Simulation summary

bare buckled-dimer Ge(100), p(2×2) cell, following hydrogen adsorption to 6.3 × 10¹⁴ cm⁻², removal of one surface atom as GeH4(g), 1.28 nm² surface cell / HSE06//r2SCAN+rVV10 (remark: not checked against measurements; an upper bound) / ΔE_removal at the most favorable site found, with any ligands drawn from the surface 4.22 eV